Computed values

compound & symmetry & expt. & functional & remark & formation energy from the elements [eV atom⁻¹] \\
\hline
Sc2GaN3 & C2/m & - & revPBE & doubtful: it includes the strain energy of another functional's geometry & -1.3 \\
V2SSeTe2 & Cm, monoclinic & - & SevenNet-0 (machine-learned potential) & doubtful: it includes the strain energy of another functional's geometry & -0.5 \\
Sn3GeO4 & C2/m, monoclinic & - & LDA & doubtful: it includes the strain energy of another functional's geometry & -1.4 \\
HgPb2Sn & Cm & - & MACE-MPA-0 (machine-learned potential) & doubtful & 0.0 \\
VMoO3F2 & Cmcm, orthorhombic & - & PBE+U & - & -2.5 \\
TaWC2 & R-3m & - & PBE & doubtful: it includes the strain energy of another functional's geometry & -0.2 \\
Zr2GeO6 & Immm, orthorhombic & - & PBEsol & - & -2.7 \\
InSc2Y2N5 & R3m, rhombohedral & - & r2SCAN & - & -1.6 \\
Al8Se5S3 & Cm & - & LDA & doubtful: it includes the strain energy of another functional's geometry & -0.8 \\
BST50 & P4/mmm, tetragonal & - & MS2 & doubtful: it includes the strain energy of another functional's geometry & -3.4 \\
NaLaTi2O6 & Amm2 & - & MACE-MPA-0 (machine-learned potential) & - & -3.2 \\
PbSi7C8 & Pm, monoclinic & - & PET-OMAD-S+D3(BJ) (machine-learned potential) & - & 0.0 \\
Cd2ZnCl6 & C2/m & - & PBE+D3(BJ) & - & -1.2 \\
Pd2CoFe2 & I4mm, tetragonal & - & PBEsol & doubtful & 0.0 \\
zirconium germanate & I-4m2, tetragonal & - & r2SCAN & - & -2.7 \\
Al4YInN6 & P3m1, trigonal & - & PET-MAD-S 1.6 (machine-learned potential) & - & -1.2 \\
Zn2SSe & Pmn2_1, orthorhombic & - & PBE & doubtful: it includes the strain energy of another functional's geometry & -0.7 \\
NiHfGe2 & Pmn2_1, orthorhombic & - & SevenNet-0 (machine-learned potential) & - & -0.4 \\
Ni3CoGe2Si2 & Pm, monoclinic & - & PBE & - & -0.4 \\
In4P2AsSb & Pm, monoclinic & - & LDA & doubtful: it includes the strain energy of another functional's geometry & -0.1 \\
GaV3Ti3Ge & R3, rhombohedral & - & PBE & - & -0.3 \\
TaFe2 & P6_3/mmc, hexagonal & formation enthalpy = -0.199 eV/atom (298 K) & PBE & - & -0.2 \\
HfMo2N3 & P63/mmc & - & PBEsol & - & -0.9 \\
C40 VSi2 & P6422 & formation enthalpy = -30 kcal/mol, or -0.434 eV/atom (298 K) & r2SCAN & - & -0.5 \\
NiCo2Si6 & Cmcm, orthorhombic & - & r2SCAN & doubtful: it includes the strain energy of another functional's geometry & -0.4 \\
Mo2S3Se & P3m1, trigonal & - & LDA & - & -1.0 \\
AlBP2 & Amm2 & - & PET-OMAD-S (machine-learned potential) & doubtful: it includes the strain energy of another functional's geometry & 0.2 \\
CdZn3O4 & Cm & - & PBEsol & - & -1.3 \\
Ta2Sc3N3O4 & I-4m2, tetragonal & - & MACE-MPA-0 (machine-learned potential) & - & -2.1 \\
MgMn2Se4 & Fd-3m & - & SevenNet-0 (machine-learned potential) & - & -0.6 \\
Al2NP & P-3m1, trigonal & - & r2SCAN & doubtful: it includes the strain energy of another functional's geometry & -0.4 \\
neodymium cuprate & I4/mmm, tetragonal & - & PBE & - & -2.4 \\